Task: estimate the rev-vdW-DF2//r2SCAN+rVV10 result for the etch step (*N)(*O)2SiF + HF(g) → (*N)(*O)SiF2 + *OH (HF breaking the Si-O back bond) on amorphous Si$_{2}$N$_{2}$O surface bearing 1.7 NH$_{2}$ groups, 3.4 OH groups and 3.4 NH groups per square nanometer (at the Si initially bonded to F (1.59 Å), O (1.62 Å), O (1.62 Å) and N (1.70 Å), breaking its 1.62 Å bond, 1.18 nm² cell) (remark: r2SCAN+rVV10 missed its lab check on barriers; a higher saddle may lie on the way; its edge-sharing tetrahedra may be unusually reactive; one patch of a glass that a learned potential made; one site of one small amorphous model; the surface is metastable, as it has a lower form).
Answer: activation energy from the adsorbed state 1.09 eV, ΔE$_{TS}$ vs. isolated reactants 0.31 eV and reverse barrier 0.64 eV

Q: What does rev-vdW-DF2//r2SCAN+rVV10 give for the etch step CCl4(g) → CCl3 (on 1 Ir) + Cl (on 1 Ir), where the CCl3 is held only through its Cl, with no bond from its C to the surface (CCl4 breaking its C-Cl bond) on bare IrO2(110) (1.20 nm² cell) (remark: not checked against measurements; a far lower form of the product probably exists; its electronic state is in doubt)?
A: The ΔE$_{rxn}$ (separated reactants → product) is -1.42 eV.

Task: estimate the r2SCAN molecular dynamics result for the recoil ejection of SiCl2 from the surface of reconstructed NH$_{2}$- and NH-terminated amorphous Si$_{3}$N$_{4}$ surface with 6.9 HCl/nm² added (outward normal recoil of the entire SiCl$_{2}$ group, E = 28.07 eV (2 Si-N bonds to the substrate, Si depth 4.09 Å from the topmost atom), 1.16 nm² lateral cell, 0 K, 1 trajectory, ejected fragment = kicked atoms + ligands carried along − any that split off) (remark: a learned potential made the glass).
Answer: magnetization inside the outgoing fragment's atomic spheres at 61.04 fs 0.79 μB, magnetization inside the outgoing fragment's atomic spheres at 71.54 fs 0.80 μB, magnetization inside the outgoing fragment's atomic spheres at 83.54 fs 0.76 μB, magnetization inside the outgoing fragment's atomic spheres at 104.54 fs 0.32 μB and magnetization inside the outgoing fragment's atomic spheres at 118.04 fs 0.36 μB

Task: estimate the RPBE ΔSCF on r2SCAN+rVV10 geometries result for a C atom (bonded to 3 H and N; C-N 1.49 Å; one of 5 alike) of intact adsorbed Al(NMe2)3 on bare CoSi2(111), ending in a Si-Co-Si trilayer (coverage 0.91 per nm²) (remark: not checked against measurements).
Answer: core-level C 1s binding-energy shift (relative to C bonded to 3 H and N in gaseous Al(NMe2)3, after adding the adsorbate-free surface's work function) -0.46 eV

Task: estimate the hybrid DFT (HSE06) result for Pt on As's site in monoclinic As2Se3 [P21/c] (on the 4e site with 3 Se neighbours at a mean 2.42 Å).
Answer: most positive thermodynamically stable charge state 1 e and minimum stable charge q$_{min}$ -3 e

Q: What does rev-vdW-DF2 give for splitting of CH$_{2}$CH* into CH$_{2}$* + CH* on the mixed hafnium/nitrogen-terminated HfN(100) surface (remark: not checked against measurements)?
A: The reaction energy relative to isolated adsorbed species, without coadsorbate interactions is 1.19 eV.

Task: estimate the DFT (r2SCAN) result for W replacing Ru at the Σ9 (221) symmetric tilt boundary about [1$\bar{1}$0] in CsCl-type RuAl (Γ = 1/0.80 atoms/nm²) (remark: not checked against measurements).
Answer: min E$_{seg}$ vs. substitutional solute in bulk RuAl (E$_{seg}$ < 0: segregation favored) -1.06 eV

Q: What does DFT (r2SCAN) give for Mn$_{Ga}$–V$_{N}$ in wurtzite gallium nitride (total magnetization (μB): 4 for q = +1, 5 for q = 0, metastable minimum for q = +1) (remark: such barriers missed their lab check, and real ones can be far lower)?
A: The classical barrier to electron trapping by the defect in charge state +1, from configuration-coordinate curves is 0.37 eV, the E$_{b}$ (Marcus), electron capture, q = +1 is 0.49 eV and the nonradiative hole capture barrier in the Marcus approximation, charge state 0 before capture is 0.00 eV.

Task: estimate the rev-vdW-DF2 result for the band of the rock of CH2 bonded to two C (the higher in wavenumber of 2 such; one mode per cell) at the reacting site after the step Ru(chd)(CO)3 → Ru(chd)(CO)2* + CO (chd = 1,3-cyclohexadiene) on α-cristobalite SiO2(101) with 4.9 single silanols per nm² (1.6 nm² cell) (remark: such values missed their lab check in r2SCAN+rVV10; the product may have lower forms).
Answer: band position (harmonic approximation) 1011 cm-1

Task: estimate the HSE06 on r2SCAN geometries result for a Ga atom (bonded to 4 O at 1.82 to 1.92 Å) in amorphous 3:2:1 indium-gallium-zinc oxide (defect-free, melt-quenched sample 7) (remark: such values missed their lab check; a learned potential made the glass).
Answer: ⁷¹Ga quadrupole coupling C_Q (eQV_zz/h) 21.1 MHz

Task: estimate the RPBE//rev-vdW-DF2 result for BH$_{3}$* dissociation to BH$_{2}$* + H* on N(CH$_{3}$)$_{2}$/Mo(110) with 2.7 N(CH$_{3}$)$_{2}$ species/nm² (cell cross-section 1.12 nm^2) (remark: any barrier to entering the layer is left out).
Answer: apparent activation energy relative to the gas-phase reactant -2.17 eV

Task: estimate the RPBE//r2SCAN+rVV10 result for the reaction Si-H* + InMe3 → Si-InMe2* + CH4 (ligand exchange on a hydrogen-ended surface) on Si0.5Ge0.5(100)-(2×1), with one H on each dimer atom (1.22 nm² cell) (remark: not checked against measurements; one random arrangement of the alloy).
Answer: activation energy from the adsorbed state 1.20 eV, energy of the transition state above the separated reactants 1.53 eV, reverse activation energy from the adsorbed products 2.21 eV and overall reaction barrier, maximum energy rise from any state to a subsequent state, including product desorption 1.53 eV

Q: What does DFT (r2SCAN) give for the 12 Zn atoms in a-GaZnO (Ga:Zn = 5:1) (defect-free, melt-quenched sample 5) (remark: such values missed their lab check; a learned potential made the glass)?
A: The overall mean magnitude of the ⁶⁷Zn NMR quadrupolar coupling C_Q is 17.8 MHz and the average absolute nuclear quadrupole coupling constant (C_Q) of ⁶⁷Zn for the 10 sites with 4-fold oxygen coordination is 18.0 MHz.

Q: What does RPBE at r2SCAN's lattice give for Mg on Hf's site next to N on O's site in HfO2 [Pca21] (charge +2, at a 3-fold site of O, C1 symmetry)?
A: The interatomic distance d_N–O from the defect N, averaged over 2 adjacent O atoms is 1.371 Å.

Q: What does PBEsol at r2SCAN's lattice give for the Al$_{Y}$ defect in cubic yttrium oxide (charge +1, C1 but nearly C2 symmetry, local vibrational mode: the only one, mainly a stretch of O-Al) (remark: its lab check passed, but had no case like this; may lie within the host's longitudinal optical band)?
A: The harmonic wavenumber ν̃ is 595 cm-1.

Task: estimate the LAK on r2SCAN geometries result for an O atom (bonded to 3 Ga; 3.23 Å from the defect) at an O vacancy holding one H (charge -1; as H on metal; the missing O was bonded to 3 Ga; nearest metals Ga at 1.4 Å, Ga at 1.7 Å, Ga at 2.1 Å, Ga at 3.1 Å and Ga at 3.5 Å) in amorphous-phase Ga$_{2}$O$_{3}$ (remark: such values missed their lab check; a learned potential made the glass; metals trap two of the electrons).
Answer: C_Q(¹⁷O) 5.41 MHz

Q: What does r2SCAN on HSE06 geometries give for the Pt$_{Si}$ defect in 4H-silicon carbide [P6$_{3}$mc] (4H polytype, charge -2, spin 1, on the hexagonal site of Si, about C3v symmetry, nucleus: C with 3 Si at 1.82 to 1.83 Å and 1 Pt at 2.09 Å, 2.09 Å from the atom with the most spin, mean of 3 alike) (remark: the ground state is unsure)?
A: The spin-up minus spin-down electron count in the atom's Voronoi cell is 0.213 electrons.

Q: What does optB86b-vdW give for a bilayer of WSSe (S-W-Se from the bottom) on WSSe (Se-W-S from the bottom) in AbA AbA stacking (under a vertical pressure of 4 GPa, sites lettered from the bottom, anions in capitals) (remark: not checked against measurements; sensitive to the choice of valence shells)?
A: The ΔE (ΔH under pressure) vs. AbA BcB stacking is 204.28 meV per unit cell and the spacing of the atomic planes bounding the van der Waals gap is 3.275 Å.

Q: What does LAK on r2SCAN geometries give for fluorine-doped Ga$_{2}$O$_{3}$ in the α (R-3c) phase (F on 4.17% of O sites, 2.6×10²¹ F atoms per cm³) (without spin-orbit coupling, periodic arrangement of neutral dopant atoms, undoped bulk r2SCAN cell dimensions) (remark: not checked against measurements)?
A: The VBM shift upon doping, with host-core alignment is -0.076 eV, the spectral weight retained by the valence band edge is 91 %, the F contribution to the valence band maximum is 0.2 %, the shift of the conduction band minimum on doping, referenced to the host atomic cores is -0.206 eV, the fraction of spectral weight preserved at the conduction band edge is 99 % and the percentage contribution of fluorine to the conduction band minimum (CBM) is 1.0 %.

Q: What does HSE06 on r2SCAN geometries give for an O atom (bonded to 2 In and 1 Ga at 1.91 to 2.16 Å) in amorphous 1:4:1 indium-gallium-zinc oxide (defect-free, melt-quenched sample 3) (remark: such values missed their lab check; a learned potential made the glass)?
A: The C_Q(¹⁷O) is 4.96 MHz.

Q: What does r2SCAN+rVV10//rev-vdW-DF2 give for HCOOH* dissociation to COOH* + H* on CO/Ir(211) with 9.1 CO species/nm² (cell cross-section 1.09 nm^2) (remark: the same calculation in rev-vdW-DF2 missed its lab check on clean surfaces' barriers; the clean surface's value is doubtful)?
A: The transition-state destabilization relative to the clean surface, both energies referenced to the gas (positive = less stable) is 1.14 eV.

Task: estimate the transition-state theory on ωB97M-V//r2SCAN+rVV10 result for the reaction C2H4(g) → C2H4* (addition to dangling bonds; one C atom bonds to each site) at two top atoms that face each other across a trough (bare C and bare C) on diamond (110) (H-terminated apart from the reacting site) (periodic surface cell, 1.07 nm²) (remark: r2SCAN+rVV10 missed its lab check on barriers).
Answer: lg(r/s⁻¹) per free surface site, gas → TS, 1 Torr, 700 °C 0.4, lg(r/s⁻¹) per free surface site, gas → TS, 1 Torr, 900 °C 0.8 and lg(r/s⁻¹) per free surface site, gas → TS, 1 Torr, 1100 °C 1.1

Q: What does hybrid DFT (HSE06) give for Ga$_{As}$–H$_{i}$ in zinc-blende gallium arsenide (lowest-energy configuration for each charge state)?
A: The relaxation volume in charge state 0 is 12.1 Å³, the (dE_f/dε_∥)_min over orientations, (001) biaxial strain, tension positive, q = 0 is -67 meV/%, the biaxial strain coefficient of the defect formation energy ((001) plane, tensile positive), highest value over all orientations, charge state 0 is -61 meV/%, the minimum ∂E$_{form}$/∂ε over orientations, uniaxial tension along [110] with lateral relaxation, charge state 0 is -56 meV/% and the strain derivative of the defect formation energy for uniaxial stress along [110] (tensile strain positive), charge state 0, maximum over defect orientations is -7 meV/%.

Task: estimate the LAK on r2SCAN geometries result for an O atom (bonded to 3 In; to 4 In without the defect; 1.60 Å from the defect) at interstitial H (charge +1; as a hydroxyl; nearest metals In at 2.6 Å, In at 2.6 Å, In at 2.6 Å, In at 2.8 Å and In at 3.2 Å) in a-InGaO (In:Ga = 3:1) (remark: such values missed their lab check; a learned potential made the glass; includes a lasting rearrangement of the glass).
Answer: C_Q(¹⁷O) -1.59 MHz

Task: estimate the hybrid DFT (HSE06) result for Ca$_{Mg}$–V$_{Mg}$ in rock-salt magnesium oxide (most stable configuration on the diffusion path) (remark: not checked against measurements).
Answer: lowest eigenvalue of the elastic dipole tensor in charge state -2, with the Fermi level at the VBM (positive for lattice expansion) 12.8 eV, intermediate principal double-force moment of the defect (elastic dipole, positive = expansive), charge -2, Fermi level at the top of the valence band 14.6 eV and largest principal value of the elastic dipole tensor in charge state -2 with the Fermi level at the VBM (positive for lattice expansion) 16.8 eV

Task: estimate the HSE06 on r2SCAN+rVV10 geometries result for polar Pca2₁ ZrO$_{2}$ containing Er on 6.25% of cation sites together with compensating O-site vacancies on 1.56% of O sites (biaxially strained (-2%) (001) film, single Zr$_{30}$Er$_{2}$O$_{63}$ SQS, coherent polarization reversal by exchange of the polar and nonpolar spacer layers) (remark: 4f levels left out).
Answer: computed VBM–CBM gap (at the transition state) 5.10 eV

Task: estimate the LAK on r2SCAN geometries result for an H atom (of a hydroxyl; nearest O at 0.970 and 2.51 Å; its O has Ga at 1.95 Å (which has 3 O), Zn at 2.05 Å (4 O)) at interstitial H (charge -1; as a hydroxyl; nearest metals Ga at 2.5 Å, Zn at 2.6 Å, Zn at 2.7 Å, Ga at 2.7 Å and Ga at 3.6 Å) in a-GaZnO (Ga:Zn = 1:1) (remark: such values missed their lab check, which had only other elements; a learned potential made the glass; metals trap two of the electrons; includes a lasting rearrangement of the glass).
Answer: NQCC C_Q for ²H 0.290 MHz and asymmetry parameter η of the electric field gradient tensor 0.04

Task: estimate the DFT (r2SCAN) result for an unsaturated As bond with As, Ga and In back-bonds, one each, near the interface of Al$_{2}$O$_{3}$ on As-terminated In$_{0.5}$Ga$_{0.5}$As(001) (1.3 Å into the In0.5Ga0.5As from interface 1, the upper As-terminated (001) face of In0.5Ga0.5As against Al2O3, total charge 0, reaction: among the atoms of As-H + HCl, a step that breaks As-H and As-H and forms H-H) (remark: one path at one site in one model; a more direct path may be much lower; only H's modes are counted, with one too many at the saddle; not checked against measurements).
Answer: vibrational zero-point term in the forward activation barrier for ¹H -0.038 eV, zero-point vibrational energy (ZPVE) correction to the forward barrier height, deuterium case -0.027 eV, ZPVE correction to the reverse reaction barrier with H 0.012 eV, ZPVE correction to the reverse reaction barrier with D 0.008 eV, zero-point energy contribution to ΔE of reaction, with hydrogen -0.049 eV and difference in zero-point energy between products and reactants, with deuterium -0.035 eV

Q: What does HSE06 on r2SCAN geometries give for an In atom (bonded to 6 O at 2.14 to 2.31 Å) (the lower in coupling of 2 such) in amorphous 10:1:1 indium-gallium-zinc oxide (defect-free, melt-quenched sample 7) (remark: such values missed their lab check, which had only other elements; a learned potential made the glass)?
A: The nuclear quadrupole interaction constant C_Q(¹¹⁵In) is 177 MHz.

Task: estimate the transition-state theory on RPBE with r2SCAN+rVV10's prefactor result for a lone In ad-atom on Mg(0001) (remark: the same calculation in r2SCAN+rVV10 missed its lab check on barriers; only a scale, as the barrier is under 3 kT).
Answer: hopping rate per path in the easiest direction at 25 °C 5.8e+11 s⁻¹, hopping rate per path in the easiest direction at 100 °C 6.1e+11 s⁻¹, hopping rate per path in the easiest direction at 250 °C 6.5e+11 s⁻¹ and hopping rate per path in the easiest direction at 400 °C 6.7e+11 s⁻¹

Q: What does r2SCAN ΔSCF give for a Ga atom (with a share of the trapped electrons; neighbours O at 1.86, 1.98 and 1.99 Å; nearest metal Zn at 2.36 Å; 3.17 Å from the defect) at interstitial H (charge -1; as a hydroxyl; nearest metals Zn at 2.2 Å, Ga at 2.2 Å, In at 2.7 Å, Zn at 2.8 Å and Ga at 3.1 Å) in amorphous 1:2:1 indium-gallium-zinc oxide (remark: not checked against measurements; a learned potential made the glass; metals trap two of the electrons, and in HSE06 such forms are almost never as stable as charge +1; without the cell's charged background, about 0.2 eV higher per unit of positive charge)?
A: The Ga 2p BE shift vs. mean Ga BE of the defect-free film is -0.61 eV.

Q: What does rev-vdW-DF2 give for Ru(CH$_{2}$CHCHCH$_{2}$)(CO)$_{3}$ on O/Ru(0001) at an O precoverage of 10.1 atoms/nm² (cell cross-section 1.59 nm^2) (remark: a ligand is bound by another atom than usual)?
A: The nearest-neighbor distance from adsorbate Ru to surface Ru is 2.65 Å, the closest C(ads)–Ru(surf) contact is 2.06 Å, the longest Ru–C bond in the adsorbed species is 2.21 Å, the length of the longest C-C bond within the adsorbed species is 1.45 Å, the longest C–O bond in the adsorbed species is 1.24 Å and the intramolecular Ru–O bond length of the adsorbed species is 2.23 Å.